DFT results

| Formula | System | Theory | Remark | Diffusion activation energy of the defect (charge state +1, 100–400 °C) [eV] | lg(D0 / cm² s⁻¹), charge state +1, Arrhenius fit over 100–400 °C |
|---|---|---|---|---|---|
| H interstitial in amorphous InGaZnO4 (cooling rate 270 K/ps) | 168-atom cell, configuration 5 | r²SCAN + transition-state theory | a learned potential made the glass; the activation energy is too high, to judge by measurements | 0.98 | -1.9 |